[PBEsol] ordered Ga0.25Al0.75N [Cm]: density ρ = 4.014 g/cm³, average nearest-neighbor distance = 1.897 Å
[PBEsol] Cd2TeS [P4/mmm]: density ρ = 6.761 g/cm³, average nearest-neighbor distance = 2.866 Å, a = 4.054 Å, unit-cell edge length c = 5.747 Å, average of the 6 shortest interatomic distances from the Cd site = 2.869 Å
[PBEsol] Ga1 La2 O6 Sc1 [Fm-3m]: density ρ = 6.624 g/cm³, average nearest-neighbor distance = 2.110 Å, a = 7.883 Å, average of the 6 shortest interatomic distances from the Ga site = 1.930 Å
[rev-vdW-DF2] Mo1 Se3 Ta1 Te1 [P3m1]: density ρ = 7.908 g/cm³, average nearest-neighbor distance = 2.608 Å, a = 3.430 Å, unit-cell edge length c = 26.44 Å, average of the 6 shortest interatomic distances from the Ta site = 2.644 Å
[PBEsol] Mn1 O6 Sr2 Zr1 [P4/mmm]: density ρ = 5.501 g/cm³, average nearest-neighbor distance = 2.092 Å, a = 4.010 Å, unit-cell edge length c = 7.836 Å, average of the 6 shortest interatomic distances from the Zr site = 2.033 Å
[r2SCAN] ordered In0.5Al0.5O [R-3m]: density ρ = 6.251 g/cm³, average nearest-neighbor distance = 2.143 Å, a = 2.886 Å, unit-cell edge length c = 19.20 Å, average of the 12 shortest interatomic distances from the In site = 2.833 Å
[PBEsol] B6 Mg2 Re1 [P6/mmm]: density ρ = 6.104 g/cm³, average nearest-neighbor distance = 1.966 Å, a = 3.003 Å, unit-cell edge length c = 10.44 Å, average of the 12 shortest interatomic distances from the Re site = 2.410 Å
[PBE] K4LiGaF8 [C2/m]: density ρ = 2.869 g/cm³, average nearest-neighbor distance = 2.169 Å, a = 13.98 Å, b = 3.993 Å, unit-cell edge length c = 8.385 Å, lattice parameter β (conventional cell) = 107.7 deg
[LDA] Br3 I1 Pb4 Si1 [P-43m]: density ρ = 5.960 g/cm³, average nearest-neighbor distance = 2.952 Å, a = 6.986 Å, average of the 5 shortest interatomic distances from the Pb site = 3.075 Å
[PBE] Cd1 La2 Sn1 [Amm2]: density ρ = 6.537 g/cm³, average nearest-neighbor distance = 3.173 Å, a = 4.613 Å, b = 4.653 Å, unit-cell edge length c = 12.04 Å, average of the 2 shortest interatomic distances from the Sn site = 2.987 Å
[r2SCAN] Al1 Cd1 Cu1 O3 [P3m1]: density ρ = 6.570 g/cm³, average nearest-neighbor distance = 2.052 Å, a = 2.952 Å, unit-cell edge length c = 8.405 Å, average of the 6 shortest interatomic distances from the Al site = 1.957 Å
[PBE] Ag1 F3 Rb1 [I4/mcm]: density ρ = 4.774 g/cm³, average nearest-neighbor distance = 2.349 Å, a = 6.291 Å, unit-cell edge length c = 8.800 Å, average of the 12 shortest interatomic distances from the Rb site = 3.135 Å [expt.: a = 6.335, c = 8.44 Å (tetragonal distorted perovskite)]
[PBEsol] rock-salt PbTe [Fm-3m]: density ρ = 8.312 g/cm³, average nearest-neighbor distance = 3.222 Å, a = 6.444 Å, average of the 6 shortest interatomic distances from the Te site = 3.222 Å [expt.: density = 8.2 g/cm³ (altaite), a = 6.46 Å (cubic, 298 K)]
[PBE] Bi1 Na1 O6 Sn2 [P4mm]: density ρ = 6.288 g/cm³, average nearest-neighbor distance = 2.087 Å, a = 5.448 Å, unit-cell edge length c = 5.030 Å, Sn-site bond distance averaged over the first neighbor shell = 1.950 Å
[PBE] Ag3 K1 O2 [P-3m1]: density ρ = 4.564 g/cm³, average nearest-neighbor distance = 2.329 Å, a = 5.772 Å, unit-cell edge length c = 4.977 Å, average of the 18 shortest interatomic distances from the K site = 3.725 Å
[PBE] Ir1 Mo2 O8 Ru1 [Cmmm]: density ρ = 7.652 g/cm³, average nearest-neighbor distance = 1.973 Å, a = 6.729 Å, b = 6.809 Å, unit-cell edge length c = 5.808 Å, average of the 6 shortest interatomic distances from the Mo site = 1.997 Å
[PBE] GeTi2O6 [C2]: density ρ = 2.699 g/cm³, average nearest-neighbor distance = 1.784 Å, a = 9.476 Å, b = 5.651 Å, unit-cell edge length c = 6.076 Å, lattice parameter β (conventional cell) = 91.58 deg
[r2SCAN] Na1 Sb2 Zn4 [R-3m]: density ρ = 5.652 g/cm³, average nearest-neighbor distance = 2.739 Å, a = 4.757 Å, unit-cell edge length c = 23.75 Å, Zn-site bond distance averaged over the first neighbor shell = 2.881 Å
[PBE+D3(BJ)] S1 Se1 Zr1 [P3m1]: density ρ = 4.849 g/cm³, average nearest-neighbor distance = 2.598 Å, a = 3.686 Å, unit-cell edge length c = 5.885 Å, average of the 6 shortest interatomic distances from the Zr site = 2.622 Å
[PBE] ordered Sn0.5Ge0.5Te2 [Cmmm]: density ρ = 5.695 g/cm³, average nearest-neighbor distance = 2.872 Å, a = 9.564 Å, b = 9.734 Å, unit-cell edge length c = 4.395 Å, average of the 3 shortest interatomic distances from the Te site = 2.912 Å
[rev-vdW-DF2] S1 Se1 Te2 V2 [P3m1]: density ρ = 6.030 g/cm³, average nearest-neighbor distance = 2.556 Å, a = 3.377 Å, unit-cell edge length c = 13.05 Å, average of the 6 shortest interatomic distances from the V site = 2.569 Å
[PBEsol] cubic perovskite strontium ferrate(IV) [Pm-3m], spins alternating (111) planes: density ρ = 5.762 g/cm³, average nearest-neighbor distance = 2.061 Å [expt.: SrFeO3 (perovskite, Pm-3m): density = 5.488 g/cm³ (from unit-cell volume)]
[r2SCAN+D3(BJ)] bismuth monochloride [C2/m]: density ρ = 6.462 g/cm³, average nearest-neighbor distance = 2.831 Å, a = 12.79 Å, b = 4.167 Å, unit-cell edge length c = 9.995 Å, lattice parameter β (conventional cell) = 109.4 deg
[rev-vdW-DF2] B2 N1 Sb1 [P-6m2]: density ρ = 4.162 g/cm³, average nearest-neighbor distance = 1.944 Å, a = 3.366 Å, average of the 3 shortest interatomic distances from the Sb site = 1.944 Å
[PBEsol] Pb1 Si1 [P3m1]: density ρ = 7.860 g/cm³, average nearest-neighbor distance = 2.719 Å, a = 3.790 Å, unit-cell edge length c = 11.98 Å, Si-site bond distance averaged over the first neighbor shell = 2.613 Å
[PBE] cubic barium titanate [Pm-3m]: density ρ = 5.959 g/cm³, average nearest-neighbor distance = 2.177 Å, a = 4.020 Å, average of the 12 shortest interatomic distances from the Ba site = 2.843 Å [expt.: density = 6 g/cm³ (cubic perovskite, approximate), a = 4 Å (cubic perovskite, approximate)]
[PBEsol] As1 Ba2 In1 O6 [P4/mmm]: density ρ = 6.877 g/cm³, average nearest-neighbor distance = 2.119 Å, a = 4.080 Å, unit-cell edge length c = 8.130 Å, average of the 2 shortest interatomic distances from the As site = 1.746 Å
[PBEsol] B1 strontium telluride: density ρ = 4.938 g/cm³, average nearest-neighbor distance = 3.308 Å, a = 6.615 Å, average of the 6 shortest interatomic distances from the Sr site = 3.308 Å [expt.: density = 4.83 g/cm³ (rock-salt), a = 6.66 Å (cF8)]
[PBEsol] Cd2 Ga1 P4 Ta1 [Pmm2]: density ρ = 5.420 g/cm³, average nearest-neighbor distance = 2.394 Å, a = 3.942 Å, b = 8.010 Å, unit-cell edge length c = 5.815 Å, average of the 4 shortest interatomic distances from the P site = 2.465 Å
[PBE] manganosite (manganese(II) oxide) (remark: not the ground state): density ρ = 5.351 g/cm³, average nearest-neighbor distance = 2.224 Å, a = 4.449 Å, average of the 6 shortest interatomic distances from the O site = 2.224 Å [expt.: density = 5.364 g/cm³ (manganosite), a = 4.445 Å (manganosite)]
[rev-vdW-DF2] ordered NbS1.5Se0.5 [P3m1]: density ρ = 4.984 g/cm³, average nearest-neighbor distance = 2.498 Å, a = 3.354 Å, unit-cell edge length c = 12.34 Å, average of the 6 shortest interatomic distances from the Nb site = 2.510 Å
[PBEsol] cobalt disilicide [P6/mmm]: density ρ = 5.212 g/cm³, average nearest-neighbor distance = 2.417 Å, a = 4.127 Å, unit-cell edge length c = 2.486 Å, minimum distance from Co to any other atom = 2.486 Å [expt.: CoSi2 (Fm-3m): density = 4.9 g/cm³ (300 K)]